Computed values

Ba₂CrO₄ (space group Pnma), (100) face, outermost layer O (out of BaO), subsurface Ba (out of BaO) and Ba / r2SCAN+U / out-of-plane displacement of outer oxygen atoms (positive away from the slab centre): -0.25 angstrom
GaAl₂N₃ (space group Cm), O dopant on a N site (ON), 2a position (0.18, 0, 0.48), optimal growth conditions for forming this defect / r2SCAN with HSE06 band edges (remark: further charges may be stable) / E_form at the VBM (q = +1): -1.93 eV / E_form at the VBM (q = -1): 6.83 eV